Computed values

crystal & symmetry & method & remark & formation energy referenced to the Pm3̄m phases of CsPbBr₃ and CsPbCl₃ [meV per atom] \\
\hline
CsPbBr2Cl & P4/mmm & PBEsol & doubtful: the cell and its end members may not have kept one structure & 1.205 \\